DFT results

Zr2SnS6 (P-3m1), Te substituting for S (site 3 of 3), 1 in 24; PET-OMat-S+D3(BJ) (machine-learned potential); substitution energy 1.30 eV
TaNb₂MoC₂ (P3m1, no. 156), Zr_Ta defect, 1-in-4 replacement; r²SCAN+rVV10; substitution energy 0.06 eV
MgCdZnO₃ (C2/m, no. 12), Ca_Mg defect, 1-in-6 replacement; r²SCAN; substitution energy -0.67 eV
AgAl6 (R-3m), Cd substituting for Ag, 1 in 4; HSE; substitution energy 0.42 eV
CdSnSCl₂ (Cmcm, no. 63), Se_Cl defect, 1-in-12 replacement; MACE-MPA-0 (machine-learned potential) (remark: doubtful: it includes the strain energy of another functional's geometry); substitution energy 1.40 eV
CaPd4Bi2 (P42/mnm), Hf substituting for Ca, 1 in 4; r²SCAN-L (remark: doubtful: it includes the strain energy of another functional's geometry); substitution energy 1.18 eV
In₅GaP₅As (Cm, no. 8), S_P defect (site 5 of 5), 1-in-15 replacement; MACE-MPA-0 (machine-learned potential); substitution energy -0.35 eV
Zr₄SnS₈ (R-3m, no. 166), Ta_Zr defect (site 1 of 2), 1-in-8 replacement; GGA-PBEsol; substitution energy 2.04 eV
WP₂ (Cmc2₁, no. 36), Cu_W defect, 1-in-12 replacement; HSE; substitution energy 2.82 eV
Ba₂Ag₄SbAs₃ (C222, no. 21), Pb_As defect (5-fold site), 1-in-9 replacement; SevenNet-0 (machine-learned potential); substitution energy 0.64 eV
hP12-WB₂ (P6₃/mmc, no. 194), Ga_W defect, 1-in-16 replacement; GGA-PBEsol; substitution energy 3.13 eV
LaYSeS (R3m, no. 160), Sc_Y defect, 1-in-7 replacement; GAM (remark: doubtful: it includes the strain energy of another functional's geometry); substitution energy 0.50 eV
LaTi₂O₆ (I-42m, no. 121), Sr_La defect, 1-in-4 replacement; LAK (remark: doubtful: it includes the strain energy of another functional's geometry); substitution energy 3.51 eV
CaBi₂TiO₆ (R3, no. 146), Sn_Bi defect (3-fold site), 1-in-6 replacement; r²SCAN; substitution energy 0.49 eV
rocksalt ZrC (Fm-3m, no. 225), Sc_Zr defect, 1-in-16 replacement; OFR2 (remark: doubtful: it includes the strain energy of another functional's geometry); substitution energy 0.92 eV
stannite Cu₂ZnSnSe₄, Si_Se defect, 1-in-16 replacement; TM (remark: doubtful: it includes the strain energy of another functional's geometry); substitution energy 2.18 eV